Simulation summary

r2SCAN run on a-InZnO (In:Zn = 1:2), O atom (bonded to 2 In and 2 Zn; 3.38 Å from the defect) at an O vacancy with one H 2.5 Å away (charge -1; as H on metal; the missing O was bonded to 1 In and 3 Zn; the metals nearest to the vacant site are In at 1.6 Å, Zn at 1.8 Å, Zn at 1.8 Å, Zn at 2.1 Å and In at 3.4 Å) (remark: such values missed their lab check; a learned potential made the glass; it may ionize in a larger cell; metals trap two of the electrons, and in HSE06 such forms are almost never as stable as charge +1) finished: quadrupole coupling C_Q of ¹⁷O = -3.45 MHz, field-gradient asymmetry η = 0.88
HSE06 on r2SCAN geometries run on low-density amorphous InGaZnO4 (5.53 g/cm³), O atom (bonded to 3 In and 1 Zn; 3.15 Å from the defect) at an O vacancy holding one H (charge -1; as H on metal; the missing O was bonded to 3 In and 1 Zn; nearest metals Zn at 2.1 Å, In at 2.3 Å, In at 2.5 Å, In at 2.5 Å and In at 2.8 Å) (remark: such values missed their lab check; a learned potential made the glass; it may ionize in a larger cell; metals trap two of the electrons, and in HSE06 such forms are almost never as stable as charge +1) finished: quadrupole coupling C_Q of ¹⁷O = -2.52 MHz
HSE06 on r2SCAN geometries run on amorphous 4:2:3 indium-gallium-zinc oxide, O atom (bonded to 2 In and 1 Ga; 3.28 Å from the defect) at an O vacancy with one H 3.5 Å away (charge -1; as H on metal; the missing O was bonded to 3 In and 1 Zn; the metals nearest to the vacant site are In at 1.9 Å, In at 2.2 Å, In at 2.2 Å, In at 2.4 Å and Zn at 2.9 Å) (remark: such values missed their lab check; a learned potential made the glass; it may ionize in a larger cell; metals trap two of the electrons, and in HSE06 such forms are almost never as stable as charge +1) finished: quadrupole coupling C_Q of ¹⁷O = 5.42 MHz
r2SCAN with semicore states run on amorphous 5:1:6 indium-gallium-zinc oxide, O atom (bonded to 4 In at 2.16 to 2.24 Å), defect-free, quenched sample 6 (remark: such values missed their lab check; a learned potential made the glass) finished: quadrupole coupling C_Q of ¹⁷O = -1.51 MHz
LAK on r2SCAN geometries run on amorphous In-Ga-Zn oxide (In:Ga:Zn = 2:3:1), O atom (bonded to 2 In and 1 Ga; 2.67 Å from the defect) at an O vacancy holding one H (charge +1; as H on metal; the missing O was bonded to 2 Ga and 1 Zn; nearest metals Ga at 1.7 Å, Ga at 1.7 Å, Zn at 2.6 Å, Ga at 3.5 Å and Zn at 3.5 Å) (remark: such values missed their lab check; a learned potential made the glass; includes a lasting rearrangement of the glass) finished: quadrupole coupling C_Q of ¹⁷O = 2.41 MHz
LAK on r2SCAN geometries run on a-GaZnO (Ga:Zn = 5:1), O atom (bonded to 3 Ga; 3.07 Å from the defect) at an O vacancy holding one H (charge +1; as H on metal; the missing O was bonded to 3 Ga; nearest metals Ga at 1.9 Å, Ga at 2.0 Å, Ga at 2.1 Å, Ga at 3.0 Å and Ga at 3.5 Å) (remark: such values missed their lab check; a learned potential made the glass) finished: quadrupole coupling C_Q of ¹⁷O = 2.16 MHz
LAK on r2SCAN geometries run on a-InZnO (In:Zn = 5:1), O atom (bonded to 4 In; 3.95 Å from the defect) at an O vacancy (charge +2; the missing O was bonded to 4 In; nearest metals In at 2.4 Å, In at 2.4 Å, In at 2.6 Å, In at 2.7 Å and In at 3.6 Å) (remark: such values missed their lab check; a learned potential made the glass) finished: quadrupole coupling C_Q of ¹⁷O = 2.36 MHz
r2SCAN with semicore states run on amorphous 1:3:6 indium-gallium-zinc oxide, O atom (bonded to 1 In and 3 Zn at 1.90 to 2.07 Å), defect-free, quenched sample 7 (remark: such values missed their lab check; a learned potential made the glass) finished: quadrupole coupling C_Q of ¹⁷O = -1.27 MHz